[DFT-PBEsol] perovskite BaZrS3 in Pnma, (100) surface, 14.2 Å film: mean NN distance = 2.581 angstrom, slab thickness between the outermost nuclei = 13.29 angstrom, minimum interatomic distance = 2.342 angstrom
[DFT-PBE] H-LaBO3 in P21/m, (010) surface plane, slab thickness = 10.3 Å: mean NN distance = 1.574 angstrom, slab thickness between the outermost nuclei = 9.676 angstrom, minimum interatomic distance = 1.358 angstrom